{"compound": "Si5C", "space_group": "P-6m2, no. 187", "system": "-1% axial strain in the [1-100] direction", "method": "DFT (r2SCAN)", "remark": "without LO-TO splitting", "highest phonon wavenumber at q = 0 (without LO–TO splitting) [cm^-1]": 737}
{"compound": "BaZnGa", "space_group": "P-6m2, no. 187", "method": "WC", "frequency of the lowest Γ-point optical mode (negative values denote imaginary frequencies) [cm^-1]": 76.63}
{"compound": "Cu2HgSiS4", "space_group": "Pc, no. 7", "method": "PET-OMat-S (machine-learned potential)", "remark": "without LO-TO splitting", "highest phonon wavenumber at q = 0 (without LO–TO splitting) [cm^-1]": 491}
{"compound": "Lu2Al2GaN5", "space_group": "R-3m, no. 166", "system": "-3.6% axial strain in the [1-100] direction", "method": "r2SCAN+D3(BJ)-ATM", "calculated min. direct gap [eV]": 2.104}
{"compound": "TaIrPdNi", "space_group": "I-4m2, no. 119", "method": "hybrid DFT (HSE06)", "frequency of the lowest Γ-point optical mode (negative values denote imaginary frequencies) [cm^-1]": 118.1}
{"compound": "TaCo2Cu", "space_group": "P4/mmm, no. 123", "method": "DFT (r2SCAN)", "cell length a [Å]": 3.799, "c [Å]": 3.339, "crystal density [g/cm³]": 12.49, "avg. NN distance r_NN [Å]": 2.529}
{"compound": "NiB2", "space_group": "Pmmn, no. 59", "method": "PET-OMat-S (machine-learned potential)", "formation energy [eV atom⁻¹]": 0.03}
{"compound": "PbZn3SSe3", "space_group": "Cm, no. 8", "method": "DFT (PBEsol)", "polycrystalline shear wave velocity [km s⁻¹]": 1.601, "elastic Debye temperature θ_D [K]": 185.7}
{"compound": "A15 Ti3Pt", "system": "+3% shear, axes [001] and [110]", "method": "DFT (r2SCAN)", "remark": "without LO-TO splitting", "highest phonon wavenumber at q = 0 (without LO–TO splitting) [cm^-1]": 310}
{"compound": "Ba2CaB2Se6", "space_group": "C2/m, no. 12", "method": "hybrid DFT (HSE06)", "formation energy [eV atom⁻¹]": -1.30}
{"compound": "Ir2PdCd3", "space_group": "Cmmm", "method": "hybrid DFT (HSE06)", "calculated band gap [eV]": 0.00}
{"compound": "Al3AsSb2", "space_group": "Imm2, no. 44", "method": "DFT-LDA", "remark": "doubtful: it includes the strain energy of another functional's geometry", "formation energy [eV atom⁻¹]": -0.24}